Simulation summary

At the LAK on r2SCAN geometries level, a Zn atom (bonded to 4 O; 3.67 Å from the defect) at interstitial H (charge -1; as H on metal; nearest metals Zn at 1.8 Å, Zn at 1.8 Å, Zn at 2.6 Å, Zn at 2.8 Å and Zn at 2.8 Å) in amorphous Ga-Zn mixed oxide with a molar Ga-to-Zn ratio of 1:5 (remark: such values missed their lab check; a learned potential made the glass; usually not the lowest form at this charge) shows a C_Q (e²qQ/h) of ⁶⁷Zn of -18.5 MHz.